DFT results

r2SCAN+SOC run on SrMg2Pt [Cmcm, No. 63] (remark: doubtful: it includes the strain energy of another functional's geometry) finished: E_f = -0.62 eV atom⁻¹
SevenNet-0 (machine-learned potential) run on CrCu5 [C2/m, No. 12] finished: E_f = 0.11 eV atom⁻¹
BLYP run on Sn3Ge3Se5Te [P4mm, No. 99] (remark: doubtful: it includes the strain energy of another functional's geometry) finished: E_f = -0.29 eV atom⁻¹
PET-OMat-S (machine-learned potential) run on BaSrZn6In [P-3m1, No. 164], P-3m1-type order, 0% pairs of dissimilar atoms finished: E_f = -0.21 eV atom⁻¹
DFT-LDA run on PbSn2ZnTe4 [P4mm, No. 99] (remark: doubtful: it includes the strain energy of another functional's geometry) finished: E_f = -0.19 eV atom⁻¹
r²SCAN run on Cs3H2F [P-3m1, No. 164] finished: E_f = -1.13 eV atom⁻¹
r2SCAN+rVV10 run on Y2CoPt3Si4 [P-4m2, No. 115] finished: E_f = -1.08 eV atom⁻¹
GGA-PBEsol run on Fe4Ir2GaSn [P-4m2, No. 115] finished: E_f = -0.09 eV atom⁻¹
GGA-PBEsol run on Ga3BP4 [I-42m, No. 121], atomic ordering with Fmm2 symmetry finished: E_f = -0.31 eV atom⁻¹
SG4 run on Nb2PdPtGe2 [Pmc21] finished: E_f = -0.63 eV atom⁻¹
SevenNet-0 (machine-learned potential) run on K2BaIrO4 [I-4m2, No. 119] finished: E_f = -1.59 eV atom⁻¹
MS-PBEl run on PuRu3B2 [P6/mmm, No. 191] finished: E_f = -0.45 eV atom⁻¹
r²SCAN run on Mn2IrCo2PdAl2 [Imma, No. 74] (remark: doubtful: it includes the strain energy of another functional's geometry) finished: E_f = -0.55 eV atom⁻¹
GGA-PBEsol run on ordered GeS0.5Se0.25Te0.25 [P4/mmm, No. 123] finished: E_f = -0.15 eV atom⁻¹
GGA-PBEsol run on TiNi3Au2 [Cmmm] finished: E_f = -0.28 eV atom⁻¹
PET-OMat-S (machine-learned potential) run on Sn3Ge4SeTe6 [C2/m, No. 12] finished: E_f = -0.17 eV atom⁻¹